ordered InTe0.75Se0.25 (Pmn21, no. 31) by r2SCAN+rVV10 -> electrons per atom (filled shells, In 5s) 1.4, band centre from the valence band top (filled shells, In 5s) -4.69 eV, electrons per atom (filled shells, In 5p) 1.4, electrons per atom (filled shells, Te 5s) 1.7, band centre from the valence band top (filled shells, Te 5s) -11.35 eV, electrons per atom (filled shells, Te 5p) 4.3
NaBeInF4 (P21/m, no. 11) by r2SCAN+SOC -> r2SCAN gap with the coupling 3.38 eV
VW4Cr5 (P4/mmm, no. 123) by r²SCAN -> net magnetic moment 0.10 μB per atom
V12MnSi3 (Pmmm, no. 47) by r²SCAN -> elastic constant (C11) 321 GPa, elastic constant (C12) 112 GPa, elastic constant (C13) 117 GPa, elastic constant (C22) 346 GPa, elastic constant (C23) 110 GPa, elastic constant (C33) 317 GPa
Mg7Ga (I4/mmm) by r²SCAN -> states at the Fermi level 0.36 per eV per atom
LaPdPt2Ga2 (Cmmm, no. 65) by r²SCAN -> computed band gap 0.00 eV
YAg(CO3)2 (C2/c) by r²SCAN -> distance to the next valence band 0.00 eV
AgCd2GaS4 (I-42m) by GW (G₀W₀@r2SCAN) -> computed band gap 2.21 eV [lab value: AgCd2GaS4 (orthorhombic): optical gap = 2.15 eV (300 K, n-type)]
CoPtSbO6 (P-31c) by r2SCAN+U -> electrons per atom (filled shells, Co 3d) 7.1, band centre from the Fermi level (filled shells, Co 3d) -3.01 eV, electrons per atom (filled shells, Pt 5d) 7.4, band centre from the Fermi level (filled shells, Pt 5d) -4.16 eV, electrons per atom (filled shells, Sb 5s) 0.7, band centre from the Fermi level (filled shells, Sb 5s) -8.31 eV
La8PtAg2 (C2/m, no. 12) by r²SCAN -> states at Fermi level with spin-orbit coupling 0.82 per eV per atom
Ti2RhPt (C2/m, no. 12) by r²SCAN -> states at Fermi level with spin-orbit coupling 0.78 per eV per atom, cohesive energy with spin-orbit coupling 5.81 eV/atom
Gd(OH)Se (P21/m, no. 11) by r²SCAN -> electrons per atom (filled shells, H 1s) 0.3, band centre from the valence band top (filled shells, H 1s) -7.30 eV, electrons per atom (filled shells, Se 4p) 4.8, band centre from the valence band top (filled shells, Se 4p) -1.46 eV